Calculated properties

HfTiMoNi, (110) film, about 9 Å thick, with Pt for the outermost Ni by HISS -> WF 4.6 eV
Ti2Ag5 [I4/mmm], (110) surface, 10.2 Å film by WC -> WF 3.8 eV
(110)-oriented tetragonal Mg<sub>5</sub>HfAg<sub>4</sub> surface [#123], 4.5-Å-thick slab by HSE -> WF 3.6 eV
(110)-oriented tetragonal Ti<sub>3</sub>Zn<sub>2</sub>Ga surface [#123], 5.9-Å-thick slab by r2SCAN+D3(BJ)+SOC -> WF 3.9 eV
(110)-oriented tetragonal RuZn<sub>4</sub> surface [#87], 13.2-Å-thick slab by HSE -> WF 3.3 eV
(001)-oriented tetragonal HfTi<sub>2</sub>V<sub>2</sub>N<sub>5</sub> surface [#139], 10.6-Å-thick slab by r²SCAN -> WF 3.1 eV
(100)-oriented tetragonal TaV<sub>2</sub>Co<sub>5</sub> surface [#139], 5.4-Å-thick slab by BEEF-vdW -> WF 4.6 eV
(010)-oriented monoclinic In<sub>3</sub>BiTe surface [#11], 7.1-Å-thick slab by GGA-PBEsol (remark: doubtful) -> WF 4.0 eV
(100)-oriented tetragonal AuAg<sub>2</sub>In surface [#119], 8.3-Å-thick slab by HISS -> WF 4.3 eV
Sr<sub>2</sub>CuGe<sub>2</sub>, film with its surfaces parallel to the (010) planes, ~9 Å thick, indexed on the ordered crystal's axes by HSE (remark: doubtful: this k-mesh is coarse for a metal) -> WF 2.8 eV
YGa4 [Imma], (100) surface, 6.6 Å film by HSE -> WF 3.8 eV
Ti<sub>4</sub>Al<sub>3</sub>, film with its surfaces parallel to the (0001) planes, ~11 Å thick, outermost Al replaced by In by r²SCAN (remark: doubtful: the cells may be in different spin or electronic states, so their differences needn't come from the stated change) -> WF 4.5 eV
(10-11)-oriented trigonal HfCo<sub>2</sub>P<sub>2</sub> surface [#164], 13.9-Å-thick slab by HISS -> WF 4.6 eV
(010)-oriented orthorhombic Y<sub>2</sub>IrSi surface [#38], 6.2-Å-thick slab by HSE -> WF 3.6 eV
monoclinic Ge<sub>2</sub>SbS<sub>3</sub> [#11], ultrathin sheet, 2L by vdW-DF3-opt1 -> WF 5.3 eV
(001)-oriented monoclinic Lu<sub>5</sub>Ir<sub>2</sub> surface [#15], 10.4-Å-thick slab by GGA-PBEsol -> WF 3.4 eV
(100)-oriented tetragonal BaZn<sub>2</sub>AsSb surface [#129], 4.8-Å-thick slab by DFT-LDA -> WF 4.1 eV
(311)-oriented L12 Fe<sub>3</sub>Ge surface, 6.5-Å-thick slab by EV93 -> WF 3.9 eV
(10-10)-oriented rhombohedral PdNi<sub>3</sub> surface [#166], 3.7-Å-thick slab by HSE (remark: doubtful) -> WF 4.4 eV
(10-10)-oriented hexagonal Mg<sub>3</sub>Y<sub>3</sub>Pd<sub>2</sub>Au surface [#189], 6.4-Å-thick slab by GGA-PBEsol -> WF 3.2 eV
(110)-oriented tetragonal Sc<sub>3</sub>Rh<sub>2</sub>Al surface [#123], 9.1-Å-thick slab by HSE -> WF 4.0 eV
(10-11)-oriented rhombohedral Ti<sub>2</sub>V<sub>2</sub>W<sub>3</sub> surface [#166], 3.7-Å-thick slab by r²SCAN -> WF 3.6 eV
(110)-oriented cubic Mn<sub>2</sub>RuSn surface [#216], 4.3-Å-thick slab by DFT-LDA -> WF 4.6 eV
cubic V (vanadium metal) [#227], (001) face, 6.3-Å-thick slab by vdW-DF -> WF 3.0 eV [experiment: V (Im-3m): work function = 4.12 eV (thermionic)]
CrIr [Pmma], (100) surface, 10.4 Å film by GGA-PBEsol -> WF 5.1 eV
Ru4CuAl5 [P4/mmm], (110) surface, 8.5 Å film by r²SCAN -> WF 4.8 eV
PdIn<sub>2</sub>, film with its surfaces parallel to the (111) planes, thickness ≈ 7 Å by GGA-PBEsol -> WF 4.2 eV
TiNi4Al5 [P4/mmm], (110) surface, 8.0 Å film by DFT-LDA -> WF 4.6 eV
(010)-oriented orthorhombic LaPdGaAl<sub>2</sub> surface [#44], 8.7-Å-thick slab by BEEF-vdW -> WF 4.1 eV
(10-10)-oriented hexagonal Sc<sub>3</sub>RhAl<sub>3</sub>Sn<sub>2</sub> surface [#189], 18.0-Å-thick slab by HSE -> WF 3.8 eV
ZrNiAuAl, film with its surfaces parallel to the (10-10) planes, ~11 Å thick, outermost Au replaced by Pd by GGA-PBEsol -> WF 3.8 eV
AlBiSe, substitutional lead on the bismuth site in a sheet, 1 out of 12 by BEEF-vdW -> WF 4.2 eV